The point defect Al_Sn in YScPd4Sn2 (#166) (1 in every 8 substituted) was studied in r2SCAN, where its lattice parameter a equals 4.628 Å, its lattice constant c equals 23.74 Å, its doped-site bond distance d_avg, averaged over the 14 nearest neighbours equals 3.020 Å and its change in average atomic volume equals -0.788 %.

ScTaO4 (#10) was studied in r²SCAN+D3(BJ), where its lattice parameter a equals 4.592 Å, its unit-cell edge length b equals 3.124 Å and its lattice constant c equals 5.476 Å.

InGa3PAs3 (#1) was studied in r2SCAN, where its lattice parameter a equals 4.037 Å, its unit-cell edge length b equals 7.013 Å and its lattice constant c equals 7.022 Å.

The point defect Ga_Zn in ZnBF5 (#15) (1 in every 4 substituted) was studied in HSE06, where its lattice parameter a equals 7.176 Å, its unit-cell edge length b equals 8.272 Å, its lattice constant c equals 7.218 Å, its doped-site bond distance d_avg, averaged over the 2 nearest neighbours equals 1.955 Å and its change in average atomic volume equals 3.640 %.

Within r2SCAN, the point defect Al_Ni (site 3 of 3) in VPd4Ni3Ge4 (#115) (1 in every 12 substituted) is found to have a lattice parameter a of 3.622 Å, a lattice constant c of 12.92 Å, a doped-site bond distance d_avg, averaged over the 8 nearest neighbours of 2.537 Å and a change in average atomic volume of 0.989 %.

The point defect Pt_Zn in wurtzite-derived Zn2PN3 (1 in every 12 substituted) was studied in HSE06, where its lattice parameter a equals 9.407 Å, its unit-cell edge length b equals 5.526 Å, its lattice constant c equals 4.897 Å, its doped-site bond distance d_avg, averaged over the 4 nearest neighbours equals 2.210 Å and its change in average atomic volume equals 1.175 %.

The point defect Sc_Bi in MgBi2O6 (#136) (1 in every 8 substituted) was studied in r2SCAN, where its lattice parameter a equals 4.845 Å, its lattice constant c equals 9.738 Å, its doped-site bond distance d_avg, averaged over the 6 nearest neighbours equals 2.105 Å and its change in average atomic volume equals -0.133 %.

The point defect Cd_Zn in stannite CuZn2InS4 (25% Cd doping) was studied in HSE06, where its lattice parameter a equals 5.550 Å, its lattice constant c equals 11.11 Å, its doped-site bond distance d_avg, averaged over the 4 nearest neighbours equals 2.518 Å and its change in average atomic volume equals 3.189 %.

KGaH (#12) was studied in r2SCAN, where its lattice parameter a equals 8.091 Å, its unit-cell edge length b equals 4.710 Å, its lattice constant c equals 7.324 Å, its crystal density equals 2.809 g/cm^3 and its avg. distance from K to its 4 NNs equals 2.752 Å.

Within r2SCAN, Nb2MoRu (#225) is found to have a lattice parameter a of 6.374 Å.

K substituting for Ba (site 1 of 2) in Ba3YHf2O9 (P-3m1) (11.1% K) was studied in r2SCAN, where its lattice parameter a equals 6.020 Å, its lattice constant c equals 7.369 Å, its doped-site bond distance d_avg, averaged over the 12 nearest neighbours equals 3.076 Å and its change in average atomic volume equals -0.131 %.

Ni7GaP2 (#139) was studied in r2SCAN, where its lattice parameter a equals 3.606 Å and its lattice constant c equals 17.54 Å.

MgPb3SnS5 (Cm) was studied in HSE06, where its lattice parameter a equals 13.72 Å, its unit-cell edge length b equals 4.080 Å and its lattice constant c equals 10.20 Å.

The point defect Hf_Ti (next to 1 Ru) in Ti4TaRu (#12) (1 in every 24 substituted) was studied in r2SCAN, where its lattice parameter a equals 9.543 Å, its unit-cell edge length b equals 4.520 Å, its lattice constant c equals 5.551 Å, its mean distance between the dopant and the closest atom equals 2.602 Å and its change in average atomic volume equals 0.839 %.

Within r2SCAN, MnPd2Au (#123) is found to have a lattice parameter a of 4.006 Å and a lattice constant c of 3.855 Å.

Within r2SCAN, Ti2NbC2N (#107) is found to have a lattice parameter a of 3.081 Å and a lattice constant c of 13.08 Å.

Within r2SCAN, the point defect Ge_Te in rock salt SnTe (#225) (1 in every 16 substituted) is found to have a lattice parameter a of 6.315 Å, a doped-site bond distance d_avg, averaged over the 6 nearest neighbours of 2.926 Å and a change in average atomic volume of -2.609 %.

S substituting for Se (site 2 of 3) in Cd3Se2Te (Fdd2) (1 in 8) was studied in r2SCAN, where its lattice parameter a equals 8.845 Å, its unit-cell edge length b equals 26.54 Å, its lattice constant c equals 12.49 Å, its doped-site bond distance d_avg, averaged over the 4 nearest neighbours equals 2.568 Å and its change in average atomic volume equals -1.029 %.

The point defect Pt_Rh (next to 12 Rh) in RuRh (#164) (25% Pt doping) was studied in r2SCAN, where its lattice parameter a equals 2.713 Å, its lattice constant c equals 17.44 Å, its doped-site bond distance d_avg, averaged over the 12 nearest neighbours equals 2.753 Å and its change in average atomic volume equals 1.546 %.

Within r2SCAN, La2Cu3AuAs4 (#21) is found to have a lattice parameter a of 6.253 Å, a unit-cell edge length b of 6.312 Å and a lattice constant c of 9.767 Å.

Within r2SCAN, the point defect Au_Pd (site 2 of 2) in TiPd3 (#139) (1 in every 24 substituted) is found to have a lattice parameter a of 3.897 Å, a lattice constant c of 7.851 Å, a doped-site bond distance d_avg, averaged over the 12 nearest neighbours of 2.787 Å and a change in average atomic volume of 0.461 %.

Within r2SCAN, the point defect Ni_Pd (site 3 of 4) in CaMg2Pd9 (#123) (1 in every 18 substituted) is found to have a lattice parameter a of 4.018 Å, a lattice constant c of 11.68 Å, a doped-site bond distance d_avg, averaged over the 12 nearest neighbours of 2.730 Å and a change in average atomic volume of -0.943 %.

SrBiAs (C2/c) was studied in PBEsol, where its lattice parameter a equals 4.506 Å, its unit-cell edge length b equals 18.05 Å and its lattice constant c equals 4.325 Å.

Within r2SCAN, the point defect Zn_In in InAl2C (#194) (1 in every 8 substituted) is found to have a lattice parameter a of 3.114 Å, a lattice constant c of 13.90 Å, a doped-site bond distance d_avg, averaged over the 12 nearest neighbours of 3.050 Å and a change in average atomic volume of -1.272 %.